formula, symmetry, method, result
orthorhombic Ag3Au8Zn2, Cmmm, r2SCAN meta-GGA, mean Bader basin volume (Ag) 17.4 Å³; mean Bader basin volume (Au) 20.8 Å³; mean Bader basin volume (Zn) 11.6 Å³
rhombohedral Y4Se3, R-3m, r2SCAN+rVV10, mean Bader basin volume (Y) 21.3 Å³; mean Bader basin volume (Se) 31.1 Å³
Li4Ba3Sb4, Immm, r2SCAN+rVV10, mean Bader basin volume (Li) 4.2 Å³; mean Bader basin volume (Ba) 29.0 Å³; mean Bader basin volume (Sb) 52.6 Å³
monoclinic Ba8Bi4O17, Cm, r2SCAN meta-GGA, mean Bader basin volume (Ba) 24.7 Å³; mean Bader basin volume (Bi) 14.5 Å³; mean Bader basin volume (O) 15.7 Å³